Computed values

When a suspended (111)-oriented film, 0.69 nm in thickness, of aluminium [Fm-3m, #225] (3 atomic planes, ordered array of 7.3 H adatoms per nm² on the upper surface) is calculated with r²SCAN (remark: the adsorbed layer is unstable against desorbing as molecules), the relaxed d_1,2 (top layer = 1) is 2.255 Å and the relaxed d_2,3 (top layer = 1) is 2.310 Å.

When a nitrogen vacancy defect (Vac(N)) in h-boron nitride (at the measured lattice, charge 0, spin 1/2, about Cs symmetry, nucleus: B with 2 N at 1.46 to 1.48 Å, 2.42 Å from the atom with the most spin, mean of 2 alike) is calculated with DD-PBE0 on HSE06 geometries, the a_iso(¹¹B) is 47.5 MHz, the dipolar hyperfine coupling T of ¹¹B (A∥ = a_iso + 2T) is 11.5 MHz, the ¹¹B nuclear quadrupole coupling eQV_zz/h is 2.77 MHz and the Voronoi spin population of the atom is 0.180 electrons.

When the gas-phase reaction AlMe2(OiPr) → AlHMe2 + Me2CO is calculated with ωB97M-V//PBE0-D3(BJ) (remark: not checked against measurements), the reaction enthalpy at 298 K is 188.9 kJ/mol, the reaction Gibbs energy, ΔrG, at T = 298 K and p = 1 bar is 138 kJ/mol, the reaction Gibbs energy, ΔrG, at T = 500 K and p = 1 bar is 101 kJ/mol and the reaction Gibbs energy, ΔrG, at T = 700 K and p = 1 bar is 65 kJ/mol.

When the gas-phase dissociative electron attachment e⁻ + Ti(MeCp)F3 → TiF3⁻ + MeCp is calculated with B2GP-PLYP-D3(BJ)//ωB97X-D3(BJ) (remark: not checked against measurements), the thermodynamic threshold energy at 0 K is 2.39 eV.

When Y2Al [Pnma] (r2SCAN structure, axes b < a < c) is calculated with r²SCAN + Boltzmann transport with a constant mean free path (remark: not checked against measurements), the transverse orbital magnetoresistance Δρ/ρ at Bλ = 100 T nm (averaged over three axes) is 1.7 %, the transverse orbital magnetoresistance Δρ/ρ at Bλ = 1000 T nm (averaged over three axes) is 43 %, the longitudinal orbital MR (three-axis average, field × mean free path = 100 T nm) is 0.62 % and the longitudinal orbital MR (three-axis average, field × mean free path = 1000 T nm) is 9.2 %.

We ran HSE06//r²SCAN+rVV10 on originally bare MgO(100) in which 0.7 O per nm² were replaced by 2 Cl apiece (in-plane supercell area: 1.41 nm2) and found that its valence band maximum of the slab's upper half relative to vacuum is -6.61 eV and its conduction band minimum of the slab's upper half relative to vacuum is -1.65 eV.

When the isolated neutral Be–P diatomic system (lowest electronic state found, classical scattering, repulsive part of the potential, vs. center-of-mass energy) is calculated with scalar-relativistic MP2 (remark: not checked against measurements), the diffusion cross section at 100 eV is 1.62 Å², the diffusion cross section at 300 eV is 0.774 Å², the diffusion cross section at 1000 eV is 0.300 Å² and the diffusion cross section at 3000 eV is 0.0970 Å².

When oxygen trapped by the nitrogen vacancy in tantalum heminitride [P-31m, #162] (the lowest of the inequivalent N sites, O next to 6 Ta, including the vacancy's formation, O taken from H2O with release of H2, removed N referred to the pure element) is calculated with RPBE on rescaled r²SCAN geometries (remark: not checked against measurements), the solution energy without ZPE correction is 2.12 eV and the solution energy including r2SCAN zero-point energy is 1.91 eV.

When the reactant complex of the gas-phase abstraction Ru(CH2CHCHCH2)(PhEt) + Cl → Ru(cyclo[C(CH2CH2)CHCHCHCHCH])(CH2CHCHCH2) + HCl (doublet; PhEt: ethylbenzene) is calculated with PBE0-D3(BJ)//ωB97X-D3(BJ) (remark: not checked against measurements), the H − H(separated reactants) at 298 K is -171.2 kJ/mol.

We ran scalar-relativistic r²SCAN on an isolated pair of neutral N and Ta atoms (lowest electronic state found, head-on collision, by centre-of-mass energy) (remark: not checked against measurements; lacks spin-orbit coupling, which matters here) and found that its r_min(E = 1 eV) is 1.304 Å, its r_min(E = 3 eV) is 1.270 Å, its r_min(E = 10 eV) is 1.184 Å, its r_min(E = 30 eV) is 1.045 Å and its r_min(E = 100 eV) is 0.848 Å.

When Ta(CH3)F4* + H* → TaF4* + CH4* on Al-terminated Al3Ta(110) is calculated with rev-vdW-DF2 (remark: this method puts whole depositions too far uphill), the ΔE_rxn (species adsorbed separately) is -0.66 eV.

We ran transition-state theory on r²SCAN+rVV10 on the reaction Si-H* + SiMe3(NMe2) → Si-SiMe3* + HNMe2 (SiMe3(NMe2) = (dimethylamino)trimethylsilane) on Si0.5Ge0.5(100)-2×1 surface with one hydrogen atom bonded to each end of every dimer (A = 1.22 nm², P = 10 Pa) (remark: this method missed its lab check on sticking probabilities; one random arrangement of the alloy; with estimated vibrations) and found that its log10 of the net rate per site in s⁻¹ at 150 °C, ignoring competing reactions is -13.0, its log10 of the net rate per site in s⁻¹ at 250 °C, ignoring competing reactions is -10.9, its log10 of the net rate per site in s⁻¹ at 350 °C, ignoring competing reactions is -9.4 and its log10 of the net rate per site in s⁻¹ at 450 °C, ignoring competing reactions is -8.4.

We ran ωB97M-V/SMD//B3LYP-D4 with 12 explicit outer waters on the aqueous equilibrium [Cd(HO2)(H2O)5]⁺ + HO2⁻ ⇌ [Cd(HO2)2(H2O)5] (ligand, in any protonation state: peroxide) (remark: this method missed its lab check; the method's mean absolute error on like measurements is 1.8 log units) and found that its log10 of the complex formation constant at 25 °C is 1.6 and its standard molar Gibbs energy of reaction at 25 °C is -9.0 kJ/mol.

When the hydrogen-oxygen pair (H(i)–O(C)) in 4H-carborundum (4H polytype, charge +1, C1 symmetry, local vibrational mode: the highest of 4, mainly a stretch of Si-H) is calculated with PBEsol at r²SCAN's lattice (remark: the structure may be metastable in r2SCAN; rough, as the stretch pulls hard on its neighbours), the wave number within the harmonic approximation is 2091 1/cm.

We ran ωB97M-V/SMD//B3LYP-D4 with no outer waters on the uncharged aqueous species [MoO2(C2H4NO2)(C2H5NO2)(OH)] (distorted octahedral, singlet, ligand bound by 1 amine N and 2 carboxyl O, protonated at amine N; ligand, in any protonation state: glycinate) and found that its min. Wiberg BO for Mo–O(carboxyl) is 0.22, its WBI_max for Mo–O(carboxyl) is 0.46, its Mo–N(amino) WBI is 0.27, its lowest Mo–oxo Wiberg bond index is 1.65, its max WBI(Mo–O_oxo) is 1.73 and its Wiberg index for the molybdenum–hydroxide bond is 0.85.

We ran HISS on amorphous InGaZnO4 of low density (5.53 g/cm³) (remark: a learned potential made the glass; larger cells give narrower gaps) and found that its calculated Eg with tail states is 3.42 eV.